Relaxed structures from a DFT study of the aqueous cleavage of the Zn-O bond of Zn(OH)(H2O)2-OSn(OH)3 (a cluster model of an oxide of In, Ga, Zn or Sn, such as IGZO or ITO) by HCl; 3 further explicit waters, its parts already together

They can include metastable forms and fragments. Learned potentials proposed many of the starting structures.

An intermediate (1 Cl, 15 H, 10 O, 1 Sn and 1 Zn atoms, singlet), relaxed in B3LYP-D4 in a continuum of water:
28
pbc="F F F"
O 2.084 0.094 -1.612
Sn 0.869 1.314 -0.487
O 2.342 2.254 0.561
O 0.69 2.878 -1.779
O 0.776 -0.238 0.929
Zn 0.16 -2.137 0.603
O 1.772 -2.385 -0.833
O -0.543 2.432 0.964
O -1.688 -1.747 1.713
Cl 0.72 -3.946 1.867
O -0.924 0.58 -1.257
O -1.072 -2.018 -1.077
O -2.58 0.658 0.815
H 1.953 0.237 -2.562
H 2.744 1.643 1.197
H 1.449 3.475 -1.693
H 2.591 -2.679 -0.406
H -0.141 2.602 1.832
H -1.376 1.919 1.128
H -1.543 -1.712 2.671
H -2.088 -0.873 1.467
H 0.416 0.086 1.769
H 1.961 -1.462 -1.193
H -1.172 1.043 -2.073
H -1.068 -1.031 -1.286
H -0.667 -2.45 -1.844
H -3.514 0.865 0.665
H -2.147 0.599 -0.082

The products' complex (1 Cl, 15 H, 10 O, 1 Sn and 1 Zn atoms, singlet), relaxed in B3LYP-D4 in a continuum of water:
28
pbc="F F F"
O 2.005 -0.037 0.368
Sn 0.265 -1.087 0.013
O -1.295 -2.952 -2.876
O 0.91 -1.988 -1.735
O -0.523 0.399 -1.174
Zn 0.38 3.315 1.037
O -1.676 -2.273 -0.332
O 2.128 2.499 0.47
O -0.819 2.838 -0.516
Cl 0.383 5.473 1.601
O -0.833 -0.22 1.542
O -0.103 2.023 2.506
O 0.882 -2.632 1.201
H 2.534 -0.437 1.075
H -0.721 1.848 -0.782
H 1.552 -2.685 -1.527
H -1.732 -2.587 -1.28
H 2.46 2.812 -0.386
H 2.086 1.47 0.415
H -0.378 -2.668 -2.599
H -1.763 2.994 -0.356
H -0.179 0.34 -2.078
H -2.475 -1.748 -0.162
H -0.921 -0.849 2.275
H -0.809 2.335 3.094
H -0.406 1.11 2.136
H 0.282 -3.389 1.117
H -1.235 -3.904 -3.044

The reactants' complex (1 Cl, 15 H, 10 O, 1 Sn and 1 Zn atoms, singlet), relaxed in B3LYP-D4 in a continuum of water:
28
pbc="F F F"
O -2.539 1.019 -2.839
Sn -1.032 -0.24 -2.427
O -1.267 -2.023 -1.491
O -1.113 -1.02 -4.315
O -1.054 0.535 -0.492
Zn 0.239 0.156 1.061
O -1.337 0.293 2.541
O -0.103 -1.926 0.865
O 1.568 -0.26 2.737
Cl 0.356 1.992 4.537
O 0.886 0.409 -2.563
O 0.476 2.281 1.434
O 1.97 0.177 -0.178
H -2.806 0.934 -3.769
H -1.203 -2.769 -2.108
H -0.462 -1.731 -4.427
H -1 0.793 3.323
H -0.512 -2.095 -0.034
H 0.709 -2.454 0.898
H 2.498 -0.1 2.513
H 1.358 0.391 3.451
H -1.353 1.457 -0.476
H -1.591 -0.58 2.882
H 1.314 0.116 -3.383
H 0.51 2.424 2.41
H 1.319 2.621 1.092
H 2.498 -0.634 -0.11
H 1.671 0.233 -1.133
